Simulation summary

G0W0@ωB97X-D3(BJ)//ωB97X-D3(BJ) run on gaseous Ga(NH2)(NHtBu)2, name: amidobis(tert-butylamido)gallium (remark: not checked against measurements) finished: binding energy of occupied level 20 (counted from the highest, with levels of like energy grouped) = 23.6 eV, binding energy of occupied level 21 (counted from the highest, with levels of like energy grouped) = 25.1 eV, binding energy of occupied level 22 (counted from the highest, with levels of like energy grouped) = 25.4 eV, binding energy of occupied level 23 (counted from the highest, with levels of like energy grouped) = 25.4 eV, binding energy of occupied level 24 (counted from the highest, with levels of like energy grouped) = 26.3 eV, binding energy of occupied level 25 (counted from the highest, with levels of like energy grouped) = 27.0 eV
G0W0@ωB97X-D3(BJ)//ωB97X-D3(BJ) run on gaseous Al(hfac), name: (hexafluoroacetylacetonato)aluminium (remark: not checked against measurements) finished: binding energy of occupied level 20 (counted from the highest, with levels of like energy grouped) = 24.4 eV, binding energy of occupied level 21 (counted from the highest, with levels of like energy grouped) = 25.2 eV, binding energy of occupied level 22 (counted from the highest, with levels of like energy grouped) = 26.4 eV, binding energy of occupied level 23 (counted from the highest, with levels of like energy grouped) = 33.5 eV, binding energy of occupied level 24 (counted from the highest, with levels of like energy grouped) = 38.8 eV
G0W0@ωB97X-D3(BJ)//ωB97X-D3(BJ) run on gaseous Sn(OH)(Me-amd), name: (N,N'-dimethylacetamidinato)(hydroxo)tin (remark: not checked against measurements) finished: binding energy of occupied level 20 (counted from the highest, with levels of like energy grouped) = 24.0 eV, binding energy of occupied level 21 (counted from the highest, with levels of like energy grouped) = 26.7 eV, binding energy of occupied level 22 (counted from the highest, with levels of like energy grouped) = 28.8 eV, binding energy of occupied level 23 (counted from the highest, with levels of like energy grouped) = 29.4 eV